{"compound": "reaction RuO(tmm)* → Ru(tmm)* + O* on Ru(10-15)", "system": "tmm: trimethylenemethane", "method": "rev-vdW-DF2", "length of the breaking Ru-O bond in the transition state [Å]": 2.85, "abs(ν_imag) at the TS, rigid slab [cm^-1]": 187, "net Bader charge on the adsorbate in the activated complex [e]": -1.13, "ΔZPE‡ (forward) [eV]": -0.03}